DFT results

Q: What does SevenNet-l3i5 (machine-learned potential) give for SnAu2Mg (space group Pm, no. 6) (remark: doubtful; without LO-TO splitting)?
A: The maximum zone-center phonon frequency (no LO-TO splitting) is 186 cm^-1.

Task: estimate the HISS result for Li3La2Ca (space group P4/mmm, no. 123) (remark: without LO-TO splitting).
Answer: maximum zone-center phonon frequency (no LO-TO splitting) 306 cm^-1

Q: What does r²SCAN give for Cd4ZnS2Se3 (space group R3m, no. 160)?
A: The mh* (harmonic average over directions) is 0.315 mₑ.

Task: estimate the BLYP result for InNiAu2 (space group I-4m2, no. 119) (with the lattice vectors of Au2AgIn).
Answer: DOS within ~0.2 eV of EF 0.499 states/eV per atom, avg. Fermi velocity vF 6.478 10⁵ m/s and maximum local spin moment 0.000 μB

Task: estimate the SevenNet-0 (machine-learned potential) result for Sn2Si3Ge3 (space group Pm, no. 6) (under uniaxial strain of +2% in the [001] direction) (remark: without LO-TO splitting).
Answer: maximum zone-center phonon frequency (no LO-TO splitting) 339 cm^-1

Q: What does vdW-DF-C09 give for MgSc2ZrO6 (space group R3) (remark: doubtful)?
A: The mh* (harmonic average over directions) is 2.768 mₑ.

Task: estimate the HSE03 result for Ni2CoPt6Cd3 (space group C2/m, no. 12) (remark: doubtful).
Answer: mean atomic volume 15.5 Å³ per atom

Q: What does PET-OMAD-S (machine-learned potential) give for V4Mo (space group R-3m)?
A: The min. optical phonon freq. at Γ (imag. as negative) is 172.9 cm^-1.

Q: What does PBEsol give for AuAlS2 (space group P42/m)?
A: The bulk modulus is 13 GPa.

Task: estimate the r²SCAN result for SnZrLi6 (space group Amm2, no. 38).
Answer: mean atomic volume 19.8 Å³ per atom

Task: estimate the HSE03 result for Ca2SrBaN8 (space group P2, no. 3).
Answer: mean atomic volume 15.0 Å³ per atom

Q: What does optPBE-vdW give for ThLiNS (space group R-3m, no. 166)?
A: The bulk modulus is 87 GPa.